According to HSE06, Si_Hf-Va_O in baddeleyite-type HfO2 (oxygen site having 3 hafnium neighbours, mean distance 2.08 Å, excess of spin-up over spin-down worth 0 μB at charge -2 and 1 μB at charge -3, charge -2 relaxed to a metastable form) (remark: it has rearranged away from the named sites; one charge is never the lowest (negative U); from an extrapolated curve; such barriers missed their lab check, and real ones can be far lower) has a nonradiative electron capture barrier in the Marcus approximation, charge state -2 before capture of 0.07 eV.
According to LDA, a CuInP2S6-type CuInP2Se6 monolayer (-4% biaxial strain, nonpolar reference structure in the polar cell) (remark: not checked against measurements; it has no polar well) has an energy relative to the polar phase of -0.02 meV per 10-atom cell.
According to r²SCAN, vacancy-mediated Sb diffusion in CHf in Fm-3m (substitutional on the C site, paired with V_C) (remark: this method missed its lab check) has a Q at fixed vacancy concentration of 3.83 eV.
According to ωB97X-D3(BJ), the gas-phase protolysis WH2Cp2 + CH3SH → WH(CH3S)Cp2 + H2 has a ΔS‡(298 K, 1 bar) relative to separated reactants on the singlet surface of -153.0 J/(mol K) and a ZPE contribution to ΔH‡ relative to the separated reactants on the singlet surface of -3.7 kJ mol⁻¹.
According to rev-vdW-DF2, SiH2I2(ads) → SiHI2(ads) + H(ads) on Me-amd-precovered (3.2 nm⁻²) Co/Si-terminated CoSi(100) (1.56 nm² cell, Me-amd: N,N'-dimethylacetamidinate) (remark: this method missed its lab check on clean surfaces' barriers; the layer rearranges into a lower form than its reference; the layer has a lower arrangement that the search missed; the barrier may be too low, as DFT didn't follow the whole path) has a reverse E_a relative to isolated adsorbed products of 1.41 eV.
At the r²SCAN level, a Ga atom (bonded to 4 O; 3.31 Å from the defect) at an O vacancy (charge +2; the missing O was bonded to 3 Ga; nearest metals Ga at 2.3 Å, Ga at 2.3 Å, Ga at 2.5 Å, Ga at 3.1 Å and Ga at 3.1 Å) in amorphous Ga2O3 (remark: not checked against measurements; a learned potential made the glass; without the cell's charged background, about 0.2 eV higher per unit of positive charge; with the core hole its sign may differ) shows a Ga 1s binding energy shift without final-state effects, relative to the Ga average in the defect-free film of 0.50 eV and an initial-state Ga 1s core-level binding energy shift relative to the same atom in the defect-free structure of 0.47 eV.
At the PBEsol on r²SCAN geometries level, Cu migration by the vacancy mechanism in TiSi in Pnma (on Si's site, paired with a vacancy of Si, axes b < c < a, rich limits set by the pure elements or spontaneous vacancies, ignoring other compounds) (remark: the same calculation in r2SCAN missed its lab check; an upper bound; diffusion in real samples may be far faster) shows a diffusion activation energy at the equilibrium vacancy concentration under Ti-rich conditions of 4.20 eV and a diffusion activation energy at the equilibrium vacancy concentration under Si-rich conditions of 5.90 eV.
At the r²SCAN on HSE06 geometries level, the Va_O defect in zircon-type O4SiZr (charge +1, spin 1/2, about Cs symmetry, nucleus: Zr with 8 O at 2.11 to 2.29 Å, 3.66 Å from the atom with the most spin) (remark: this charge is never the stable one) shows a quadrupolar coupling constant of ⁹¹Zr of 22.5 MHz and a spin-up minus spin-down electron count in the atom's Voronoi cell of 0.011 electrons.
According to HISS, oxygen vacancy with incorporated sulfur near the interface between amorphous HfO2 and the amorphous In2O3 beneath it (distance from interface 1 into the amorphous HfO2: 2.0 Å) (remark: one site in one model; a metastable level in HSE06; includes a wider rearrangement of the stack; the same calculation in HSE06 missed its lab check) has an E_t − E_v (+6/+4), a-In2O3 of 2.56 eV.
At the HISS + one-dimensional multiphonon theory with HSE06 coupling level, In_Ge-In_Ge in α-Ge (M_tot = 0 μ_B at q = 0, M_tot = 1 μ_B at q = -1) (remark: the pair isn't bound at some charges; from an extrapolated curve; other routes probably dominate; such values missed their lab check badly, and real capture can be far faster) shows a direct MPE electron capture cross section at room temperature (initial charge 0) of 1.3e-18 cm².
According to HSE06, the Ir_Si defect in CN4Si2 in Aea2 has a nearest-neighbor Ir-N distance (charge state +1) of 1.83 angstrom, a magnitude of the Ir displacement from its lattice site for defect charge +1 of 0.27 angstrom, a nearest-neighbor Ir-N distance (charge state 0) of 1.90 angstrom, a magnitude of the Ir displacement from its lattice site for defect charge 0 of 0.37 angstrom, a nearest-neighbor Ir-N distance (charge state -1) of 1.99 angstrom and a magnitude of the Ir displacement from its lattice site for defect charge -1 of 0.48 angstrom.
At the HSE06 level, a Si vacancy near the interface of pseudomorphic Si on Si0.75Ge0.25(001) (7.6 Å into the Si0.75Ge0.25 from interface 1, at a site bonded to 1 Ge + 3 Si) (remark: one site in one model) shows a net spin moment of the cell at charge +2 of 0.00 μ_B and a shortest Si-Ge distance across the vacancy in charge state +2 of 3.72 angstrom.
According to r²SCAN, the Ir_C defect in cubic diamond (C) (q = +1) (remark: such values missed their lab check; one k-point can split like atoms by about 0.3 eV) has an initial-state chemical shift of the C 1s binding energy with respect to the defect-free host, averaged over 4 atoms located 1.8 Å from the center of the defect of 0.75 eV and an initial-state chemical shift of the C 1s binding energy with respect to the defect-free host, averaged over 11 atoms located 2.6 Å from the center of the defect of 0.90 eV.
According to PBEsol ΔSCF on r²SCAN geometries, a Hf atom (bonded to 6 O at 1.91 to 2.25 Å and 1 Cl at 2.42 Å; bonded to the added Cl; 3.0 Å into the orthorhombic Hf0.5Zr0.5O2 from the electrode's outer plane that the polarization points towards) at Cl on O's site (1.5 Å into the orthorhombic Hf0.5Zr0.5O2 from the electrode's outer plane that the polarization points towards) in a stack of orthorhombic Hf0.5Zr0.5O2 between TiN(111) electrodes with 5.6 more O per nm² (remark: atoms' shifts narrowly missed their lab check; one small model of the interface; the oxide has a head-to-head domain wall; without the defect, a final state screened by an electron from the metal, up to 1 eV under the poorly screened one; a final state screened by an electron from the metal, up to 1 eV under the poorly screened one; the frozen core made Hf's shifts 21% too large in test molecules) has a ΔBE (Hf 4f, same atom, with defect minus without) of -0.11 eV, a Hf 4f chemical shift due to initial-state effects, relative to the same atom in the defect-free system of 0.12 eV and a contribution of final-state screening to the hafnium 4f XPS shift compared with the same atom without the defect of -0.23 eV.
According to r²SCAN, an O atom (bonded to 3 Zn; 2.31 Å from the defect) at interstitial H (charge -1; as a hydroxyl; nearest metals Zn at 2.3 Å, Zn at 2.4 Å, Zn at 2.6 Å, Zn at 2.7 Å and Ga at 3.0 Å) in amorphous oxide of Ga and Zn in the atomic ratio 1:2 (remark: not checked against measurements; a learned potential made the glass; metals trap two of the electrons, and in HSE06 such forms are almost never as stable as charge +1; includes a lasting rearrangement of the glass; without the cell's charged background, about 0.2 eV higher per unit of positive charge; with the core hole its sign may differ) has an O 1s binding energy shift without final-state effects, relative to the O average in the defect-free film of -0.57 eV and an initial-state O 1s core-level binding energy shift relative to the same atom in the defect-free structure of -0.08 eV.
According to r²SCAN + harmonic transition-state theory, B interstitial migration in NTa2 in P-31m (ground state B_N with the N atom pushed out, slow axis [001]) (remark: not checked against measurements; the lowest interstitial has a host atom off its site, which may take a high barrier to reach; in the undisturbed crystal it would dissolve less, bind to vacancies more strongly and perhaps move faster; reaching this path from the most stable site may cost more) has a log₁₀[D(100 °C)/(m² s⁻¹)] of -53.9, a log₁₀[D(400 °C)/(m² s⁻¹)] of -32.5, a log₁₀[D(800 °C)/(m² s⁻¹)] of -22.6, a diffusion E_a (local Arrhenius slope, 400 °C) of 3.56 eV and a log₁₀[D₀/(m² s⁻¹)] at 400 °C of -5.8.
At the r²SCAN with half a core hole level, an O atom (neighbours Ga at 1.87 Å (which has 4 O), Zn at 1.99 Å (4 O), Zn at 2.04 Å (4 O), Zn at 2.08 Å (4 O)) in amorphous oxide of Ga and Zn in the atomic ratio 1:1 (undefected host, quenched structure no. 8, broadening width 1 eV, energies corrected to reproduce the experimental peak in ZnO) (remark: such values missed their lab check; a learned potential made the glass) shows an O K-edge absorption onset at a cross section of 0.25 Mb of 532.63 eV, an O K-edge absorption centroid position in the 528–548 eV window of 538.95 eV, an O K-edge NEXAFS peak position (1st of 2) of 536.0 eV and an absorption peak position E_peak at the O K edge (peak 2 of 2) of 539.3 eV.
At the HSE06 ΔSCF on r²SCAN geometries level, a Ga atom (neighbours O at 1.80, 1.84, 1.87 and 1.98 Å; nearest metal Zn at 2.89 Å) in amorphous multicomponent oxide with In, Ga and Zn cations in a mole ratio of 2:1:2 (pristine, quenched model 6) (remark: not checked against measurements; a learned potential made the glass) shows a Ga 2p binding energy relative to the average for gallium in the defect-free film of 0.16 eV.
At the PBEsol level, AlTi in P4/mmm (L1₀, uniaxial tension along [110], other stresses relaxed) (remark: not checked against measurements; in r2SCAN an instability sets in before the peak) shows a nominal tensile strain at the stress maximum of 13.8 %.
According to HSE06, Ca_Al-Si_Al in alpha-Al2O3 (charge +2, spin 1, about C1 symmetry, nucleus: Al with 6 O at 1.80 to 2.15 Å, 5.86 Å from the atom with the most spin) has an e²qQ/h of ²⁷Al of -7.06 MHz, a η_Q of 0.86, a spin-up minus spin-down electron count in the atom's Voronoi cell of -0.006 electrons, a N_s↑ − N_s↓ in the atom's PAW sphere of -0.003 electrons, a p contribution to the site's PAW-sphere spin magnetisation of -0.004 electrons and a d-orbital spin population in the atom's PAW sphere of -0.001 electrons.
At the HSE06 ΔSCF on r²SCAN geometries level, the O atom (of those within 4 Å) whose 1s level changes most at an O vacancy holding one H (charge +1) in amorphous multicomponent oxide with In, Ga and Zn cations in a mole ratio of 5:1:6 (remark: not checked against measurements; a learned potential made the glass; without the cell's charged background, about 0.2 eV higher per unit of positive charge; some sites include a lasting rearrangement of the glass) shows a mean shift in O 1s core-electron binding energy (ΔCEBE) across 21 sites, measured from the oxygen average in the defect-free film of 0.16 eV, a ΔBE(O 1s) relative to the O mean in the defect-free film (min of 21 sites) of -0.68 eV, an O 1s core-level binding energy shift relative to the O average in the defect-free film (maximum over 21 sites) of 0.85 eV, an average O 1s binding energy of the 3 sites bonded to 2 In and 1 Ga minus the average for O in the defect-free film of 0.28 eV, an average O 1s binding energy of the 3 sites bonded to 2 In and 1 Zn minus the average for O in the defect-free film of 0.09 eV and an average O 1s binding energy of the 7 sites bonded to 1 In and 3 Zn minus the average for O in the defect-free film of 0.11 eV.
At the HSE06 ΔSCF on r²SCAN+rVV10 geometries level, a surface Si atom (bonded to 3 O, and to O of the adsorbate; 1.5 Å below the adsorbate-free surface's top heavy atom) beside reacted NO (turned into CH3NO (with CH3 from the slab, on Si)) on amorphous SiO2 with 4.1 Si-CH3 per nm² (coverage 0.69 per nm²) (remark: its lab check passed, but had no case like this; one small patch, and a learned potential made the glass; other products may be lower) shows a Si 2p3/2 binding energy (referenced to the vacuum level of the adsorbate-free surface, calibrated to one measured line) of 108.16 eV and a binding energy offset of the silicon 2p3/2 photoemission peak from the substrate's own peak of 0.06 eV.
According to PBEsol, rhodium atoms randomly occupying titanium lattice sites in Si2Ti in Fddd (2.9 defects per 100 lattice sites, i.e. 9% of the Ti sublattice) has a g(E_F), electronic density of states per atom at the Fermi level of 0.35 states/(eV atom).
According to HISS, a V_Si defect in the near-interface region of SiO2-on-Si0.75Ge0.25(110) with Si0.75Ge0.25 pseudomorphically strained to Si (2.6 Å into Si0.75Ge0.25 from interface no. 2, site having 2 Ge and 2 Si atoms as bonding partners) (remark: one site in one model; shallow levels aren't counted; includes a wider rearrangement of the stack) has a preferred charge state in the p-type limit (Fermi level at the Si0.75Ge0.25 VBM) of 0.00 e and a most stable defect charge when the Fermi energy is at the bottom of the Si0.75Ge0.25 conduction band of -2 e.
According to HSE06-D3//r²SCAN+rVV10, XeF2 adsorbed on Si(100)-(2×1) with one NH2 and one H per dimer, all NH2 on the same side of the row (not dissociated, surface concentration 0.85E14 cm-2) (remark: not checked against measurements; at best metastable, as a reacted form is lower in r2SCAN+rVV10) has an E_ad (negative values indicate attraction to the surface) of -0.34 eV.
At the ωB97M-V//r²SCAN+rVV10 level, the reaction O-H* + TiCl4 → O-TiCl3* + HCl (first ligand exchange) on hydroxylated hexagonal-phase La2O3 (0001) (OH coverage = 10.0 nm⁻²) (surface cell area 1.20 nm²) (remark: r2SCAN+rVV10 missed its lab check on barriers; other bonds change too; the products lie above the transition state; the saddle covers only part of the step) shows a ΔE‡ (from the adsorbed state) of 1.05 eV.
According to r²SCAN, the Fe_Ga defect in CuAu-I ordered In0.5Ga0.5As in P-4m2 (alloy with ordered site occupancies, energetically preferred defect structure taken separately for each charge) (remark: not checked against measurements) has a V_rel (q = 0) of -1.8 Å^3, a biaxial strain coefficient of the formation energy, (001) plane, tensile strain positive, charge state q = 0 of -1 meV/% and a change in defect formation energy per % tensile strain, uniaxial stress along tetragonal [100], in charge state 0 of 0 meV/%.
At the HSE06 level, the Pt_Sc defect in ordered Sc0.125Al0.875N in Cm (ordered structure, atoms exchanged with the bulk elements) (remark: a hybrid suits this metal reservoir poorly; not checked against measurements) shows an energy of defect formation with the Fermi level at the gap centre of 7.58 eV, an equilibrium charge state for a mid-gap Fermi level of 0.00 e, a formation energy (charge +3, Fermi level at VBM) of 4.47 eV, a formation energy (charge +2, Fermi level at VBM) of 4.74 eV, a formation energy (charge +1, Fermi level at VBM) of 5.74 eV and a formation energy (charge 0, Fermi level at VBM) of 7.58 eV.
According to binary-encounter-Bethe (BEB) theory on Hartree-Fock orbitals with an ωB97M-V threshold, gaseous Be(OH)2 (name: dihydroxoberyllium) (remark: this method missed its lab check) has a total electron ionization (EI) cross-section maximum of 5.31 Å².
According to PBEsol, an O adatom on Ag(110) (remark: the same calculation in r2SCAN+rVV10 missed its lab check on barriers) has a ΔE_hop, easy direction of 0.093 eV and an adatom migration barrier for hopping in the second most favourable direction of 0.457 eV.
According to r²SCAN, an O atom (bonded to 2 In and 2 Ga; 2.94 Å from the defect) at interstitial H (charge -1; as a hydroxyl; nearest metals Ga at 2.3 Å, Ga at 2.7 Å, Ga at 2.7 Å, Ga at 2.7 Å and In at 2.8 Å) in amorphous oxide of In and Ga in the atomic ratio 1:5 (remark: such values missed their lab check; a learned potential made the glass; metals trap two of the electrons, and in HSE06 such forms are almost never as stable as charge +1; includes a lasting rearrangement of the glass) has a ¹⁷O C_Q of 1.34 MHz and an asymmetry parameter η of the electric field gradient tensor of 0.79.
According to r²SCAN with half a core hole, the O atom (of those within 4 Å) whose 1s level changes most at an O vacancy (charge 0) in amorphous multicomponent oxide with In, Ga and Zn cations in a mole ratio of 2:1:3 (remark: such values missed their lab check; a learned potential made the glass; some sites may ionize in a larger cell; some sites include a lasting rearrangement of the glass) has a site-averaged O K-edge XANES onset energy (27 sites, 0.25 Mb cross-section criterion, 1 eV broadening, energy scale aligned with the measured ZnO peak) of 531.36 eV, a photon energy at which the O K-edge absorption cross-section rises to 0.25 Mb (lowest of 27 sites, 1 eV broadening, calibrated on the experimental ZnO peak) of 530.27 eV, an O K-edge XANES onset energy (maximum across 27 sites, 0.25 Mb cross-section criterion, 1 eV broadening, energy scale aligned with the measured ZnO peak) of 532.02 eV, a 1σ dispersion in the onset position of the oxygen K absorption edge over 27 sites of 0.45 eV, an onset energy of oxygen K-shell absorption (0.25 Mb crossing, 1 eV spectral broadening, calibrated with the measured ZnO peak, average of the 3 atoms with bonds to 2 In and 1 Ga) of 531.66 eV and an onset energy of oxygen K-shell absorption (0.25 Mb crossing, 1 eV spectral broadening, calibrated with the measured ZnO peak, average of the 4 atoms with bonds to 2 In and 2 Zn) of 530.95 eV.